Computed values

| Crystal | Symmetry | Case | Method | Remark | Substitutional energy [eV] |
|---|---|---|---|---|---|
| La2Ag3InAl4 | P-4m2 | Au substituting for Ag (5-fold site), 1 in 12 | OFR2 | doubtful: it includes the strain energy of another functional's geometry | -1.2 |
| CuAl2-type diiron boride | - | Al-on-B substitution, sublattice concentration 1/8 | r2SCAN+rVV10 | - | 1.9 |
| LaAg4Zn | F-43m, #216 | Li-on-Ag substitution, sublattice concentration 1/16 | PET-OMat-S (machine-learned potential) | - | -0.4 |
| Co3Ni3Si4 | Pmm2 | Au substituting for Ni (next to 2 Co, 3 Ni and 6 Si), 1 in 12 | r2SCAN+rVV10 | doubtful: it includes the strain energy of another functional's geometry | 1.1 |
| VMnRuZn | F-43m, #216 | Pd-on-Ru substitution, sublattice concentration 1/8 | r2SCAN meta-GGA | doubtful | -0.2 |
| PtNi2Si3 | R3m | Bi substituting for Si (site 1 of 3), 1 in 12 | optB88-vdW | doubtful: it includes the strain energy of another functional's geometry | 1.6 |
| L12 Ni3In | - | Sb-on-In substitution, sublattice concentration 1/8 | MACE-MPA-0 (machine-learned potential) | - | -0.7 |
| BaMoF6 | R-3, #148 | Cr-on-Mo substitution, sublattice concentration 1/4 | DFT (PBEsol) | - | -0.8 |
| Hf2TlC MAX phase | - | Ag-on-Tl substitution, sublattice concentration 1/8 | DFT (PBEsol) | - | 1.0 |
| Al6AsSb5 | C2, #5 | Sn-on-Sb substitution (site 2 of 3), sublattice concentration 1/20 | MACE-MPA-0 (machine-learned potential) | - | 0.8 |
| Li2ZnGeSe4 | Pc | S substituting for Se (site 3 of 4), 1 in 16 | HSE06 hybrid DFT | - | -0.2 |
| CoCu2Al2 | I4mm, #107 | Ni-on-Co substitution, sublattice concentration 1/5 | HSE06 hybrid DFT | doubtful: it includes the strain energy of another functional's geometry | -0.9 |
| RhSbSe4 | - | P substituting for Se (next to 1 Rh and 2 Sb) in a sheet, 1 in 24 | DFT (PBEsol) | - | 1.4 |
| ordered MoS0.5Se1.5 | Pmm2, #25 | Fe-on-Mo substitution (site 3 of 4), sublattice concentration 1/8 | PET-OMat-S (machine-learned potential) | doubtful: it includes the strain energy of another functional's geometry | 2.2 |
| ordered RhGe0.75Si0.25 | Pm, #6 | Al-on-Ge substitution (site 3 of 3), sublattice concentration 1/12 | r2SCAN meta-GGA | - | -0.4 |
| Pt (platinum) | - | substitutional Mg, sublattice concentration 1/27 | r2SCAN+SOC | - | -2.5 |
| La2CuO4 (lanthanum cuprate) | Cmce, #64 | Te-on-Cu substitution, sublattice concentration 1/4 | r2SCAN meta-GGA | - | 3.0 |
| B2 ruthenium aluminide | - | Re-on-Ru substitution, sublattice concentration 1/16 | PET-OMat-S (machine-learned potential) | - | 1.1 |
| Pt6AgSn | P4/mmm, #123 | Mg-on-Ag substitution, sublattice concentration 1/4 | DFT (PBEsol) | - | -2.6 |
| ZrSn3S5Te3 | P3m1 | Br substituting for S (site 1 of 5), 1 in 15 | SevenNet-l3i5 (machine-learned potential) | doubtful: it includes the strain energy of another functional's geometry | -0.3 |
| beta-As2Te3 | R-3m | Ir substituting for Te (6-fold site), 1 in 21 | rMS-RPBEl | doubtful: it includes the strain energy of another functional's geometry | 1.3 |
| CoSi4 | P3121, #152 | Fe-on-Co substitution, sublattice concentration 1/6 | DFT (PBEsol) | - | 0.0 |
| InSiTe3 | P-31m | Mg substituting for In, 1 in 6 | r2SCAN+D4 | doubtful: it includes the strain energy of another functional's geometry | -0.5 |
| ordered CdSe0.75Te0.25 | Amm2, #38 | Sb-on-Te substitution, sublattice concentration 1/4 | MS-PBEl | doubtful: it includes the strain energy of another functional's geometry | 1.7 |